Computed values

hybrid DFT (HSE06) gives SbCrO3 in No. 161 (remark: doubtful) a calculated band gap of 3.98 eV.
hybrid DFT (HSE06) predicts that ordered AlP0.5As0.5 in No. 156 ((0001)-plane biaxial strain: +1.2%) has a volume of 22.0 Å³ per atom.
PET-OMAD-S (machine-learned potential) gives TiPd2Sn in No. 123 a shear modulus (Hill average) of 34.90 GPa, a Young's modulus (Hill average) of 96.66 GPa, an elastic constant C11 of 168.8 GPa, an elastic constant C12 of 148.3 GPa, an elastic constant C13 of 110.5 GPa and an elastic constant C33 of 184.1 GPa.
DFT (r2SCAN) predicts that ZrAu4 in No. 87 (lattice parameters set to TiAu4 values) has a calculated band gap of 0.00 eV.
When unstrained AlN (wurtzite, P63mc) is measured, the band gap is 6.2 eV (300 K, direct). hybrid DFT (HSE06) predicts that AlN (aluminum nitride) in No. 136 (+2% biaxial strain in (110), no Poisson relaxation) has a calculated band gap of 4.88 eV.
DFT-PBEsol gives wurtzite beryllium sulphide (P = 1.5 GPa) a calculated smallest direct gap of 5.020 eV.
r2SCAN-L predicts that Ba2IrAgN in No. 123 has a volume of 25.6 Å³ per atom.
DFT (LDA) gives Zr6PtCu in Pm-3 a formation energy of -0.31 eV per atom.
DFT-PBEsol predicts that Zn2TeSe in Cm (+2.4% biaxial strain in the (001) plane) (remark: doubtful) has a lattice constant c of 10.72 Å and a longest distance from Se to its first shell of neighbours of 2.651 Å.
PET-MAD-S 1.6 (machine-learned potential) gives TaRh in No. 10 an energy relative to the P4/mmm structure of 16.17 meV/atom.
DFT-PBEsol predicts that CaTeF6 in Fm-3m has an elastic constant C44 of 6.96 GPa and a Poisson's ratio (Hill average) of 0.334.
DFT-PBEsol predicts that Ni2CuAl in I4/mmm has a density of states within about 0.2 eV of the Fermi level of 0.326 states/eV per atom, a mean Fermi velocity of 6.721 10⁵ m/s, a shear modulus (Hill average) of 80.29 GPa, a Young's modulus (Hill average) of 210.8 GPa, a Drude plasma energy (mean over directions) of 6.058 eV and a Drude plasma energy (in the basal plane) of 5.043 eV.
BLYP gives Pt4AgTiCu4 in No. 47 (remark: doubtful: it includes the strain energy of another functional's geometry) an energy of mixing from Pt4AgCu5 and Pt4AgTi5 in the Pmmm structure of -114.0 meV/atom.
hybrid DFT (HSE06) predicts that IrInO4 in No. 14 has a volume of 11.6 Å³ per atom.
rev-vdW-DF2 gives ordered Sn0.75Ge0.25S0.5Se1.5 in No. 6 an energy of mixing from Sn2SSe3 and Ge2SSe3 in the Pmn21 structure of 10.22 meV/atom.
hybrid DFT (HSE06) gives Pt2Si (diplatinum silicide) in No. 139 ((100)-plane biaxial strain: -1.2%) a calculated band gap of 0.00 eV.